{"formula": "MgPtZn₄", "sg": "F-43m, no. 216", "xc": "r2SCAN", "reflectance (450 nm) [%]": 63, "reflectance (550 nm) [%]": 59, "reflectance (633 nm) [%]": 56, "reflectance (650 nm) [%]": 57}
{"formula": "La2PdCu6Al3", "sg": "P2/m", "xc": "r2SCAN", "reflectance (450 nm) [%]": 48, "reflectance (550 nm) [%]": 47, "reflectance (633 nm) [%]": 57, "reflectance (650 nm) [%]": 60}